First-principles data

single Mo adatom at a type-A step edge (square microfacet) of Pd(111) by DFT (PBEsol) (remark: the same calculation in r2SCAN+rVV10 missed its lab check on metal adatoms; functionals disagree on its spin; one such structure, met by chance) => E_ads relative to the isolated atom, incorporated or surface-restructured configuration -7.232 eV
a-GaZnO (Ga:Zn = 2:1), O atom (bonded to 2 Ga and 1 Zn; 2.97 Å from the defect) at an O vacancy (charge +2; the missing O was bonded to 2 Ga and 1 Zn; nearest metals Zn at 2.2 Å, Ga at 2.9 Å, Ga at 3.4 Å, Ga at 3.4 Å and Zn at 3.4 Å) by HSE06 on r²SCAN geometries (remark: such values missed their lab check; a learned potential made the glass; includes a lasting rearrangement of the glass) => NQCC C_Q for ¹⁷O 4.80 MHz
adsorbed B2H6 on rutile SnO2(110) after fluorination to 4.7 terminal plus 4.7 bridging F per nm², associative (non-dissociative) adsorption at 0.78 nm⁻² by r²SCAN+rVV10 (remark: at best metastable, as a reacted form is lower in r2SCAN+rVV10) => total Bader charge summed over the adsorbate atoms, net of nuclear charge 0.03 e, E_vac(after adsorption) − E_vac(before adsorption) -0.10 eV
a Si dangling bond (backed by two Si and one O) near the interface of HfSiO4 on Si(001), 0.6 Å into the Si from interface 2, the lower (001) face of Si against HfSiO4, total charge 0, reaction: Si-H + HF → Si-F + H2 by DFT (r2SCAN) (remark: one path at one site in one model; an end point may not be fully relaxed; more than one step, with one saddle converged; HSE06 and r2SCAN have different tops; not checked against measurements) => barrier for the forward reaction 1.40 eV, E_TS − E_FS 2.18 eV
H at the Σ9 symmetric tilt GB in bcc W with boundary plane (114) and tilt axis [1-10], interstitial solute, N/A = 2.35 nm⁻² by r²SCAN + Landauer transport (remark: this method missed its lab check on pure metals' clean boundaries; may not be converged) => change in specific resistance relative to the clean grain boundary -0.010 fΩ m², specific resistance (resistance × area) 1.32 fΩ m², electron reflection coefficient R (mean) 53.4 %, area-normalised Landauer conductance, G/A 0.4055 ×10¹⁵ S/m²
gas-phase formation of Ta(SiCl3)I4 and SiCl3I from TaI5 and Si2Cl6 by silylation by PW6B95-D3(BJ)//ωB97X-D3(BJ) (remark: not checked against measurements; an atom bridges the metal and another atom in the product) => ΔH of reaction at 298 K 22.0 kJ mol⁻¹
decomposition of surface-bound CHCHCCHCH2CHC to surface-bound CCHCH2CHCCHC and hydrogen adatom on Pt(111) by harmonic transition-state theory on rev-vdW-DF2 (remark: this method missed its lab check on barriers) => log10(k_f/s⁻¹) at 200 °C 5.3, log10(k_f/s⁻¹) at 300 °C 6.7, log10(k_f/s⁻¹) at 400 °C 7.7, log10 of the reverse reaction rate per site in s⁻¹ at unit coverages and 300 °C 7.3
zinc-blende GaAs (space group F-43m), interstitial Cl, charge +1 by DFT (PBEsol) (remark: from a small supercell, whose images affect the defect strongly; rough, as an atom is too loosely held to be harmonic) => radial force constant of the shortest Cl–As pair 7.9 eV/Å², radial force constant of the shortest Cl–Ga pair 6.1 eV/Å², radial Cl–As force constant k_r (2nd closest neighbouring As atom) 2.5 eV/Å², bond-stretching force constant between chlorine and each of its 2nd to 3rd closest gallium atoms 1.1 eV/Å²
beta-Ga2O3 (space group C2/m), interstitial H next to interstitial O, net spin 1 μB at charge 0 and 0 μB at charge -1, in a metastable form at charge -1 by DFT (r2SCAN) (remark: one charge is never the lowest (negative U)) => ΔQ (0/-1) 3.90 amu^½ Å, largest atomic displacement between the 0 and -1 charge states 0.35 Å
a-In–Ga–Zn–O with cation ratio In:Ga:Zn = 1:1:4, Ga atom (bonded to 4 O and 1 H; to 5 O without the defect; 1.74 Å from the defect) at an O vacancy holding one H (charge -1; as H on metal; the missing O was bonded to 2 Ga and 2 Zn; nearest metals Zn at 1.3 Å, Ga at 1.9 Å, Ga at 2.4 Å, Zn at 2.5 Å and Zn at 2.9 Å) by HSE06 on r²SCAN geometries (remark: such values missed their lab check; a learned potential made the glass; metals trap two of the electrons, and in HSE06 such forms are almost never as stable as charge +1) => ⁷¹Ga quadrupole coupling constant (C_Q) -8.9 MHz
wurtzite GaN (space group P6_3mc, hexagonal), vacancy–Cd complex (VGa–CdGa), μ_tot(q = -2) = 2 μB, μ_tot(q = -3) = 1 μB by DFT (r2SCAN) (remark: the pair isn't bound at some charges; such energies were too low in their lab check) => vertical photoluminescence energy for electron capture at charge -2 0.24 eV, E_abs for electron photoemission to the conduction band from q = -3 (vertical) 1.04 eV, vertical emission energy for radiative hole capture at charge state -3 1.32 eV, vertical valence-band-to-defect transition energy, initial charge -2 2.13 eV
baddeleyite-type HfO2, Ta–In complex (TaHf–InHf), charge -1, spin 1/2, about C1 symmetry, nucleus: Hf with 7 O at 2.04 to 2.24 Å, 3.41 Å from the atom with the most spin by r²SCAN on HSE06 geometries => atomic spin population (Voronoi partitioning) 0.011 electrons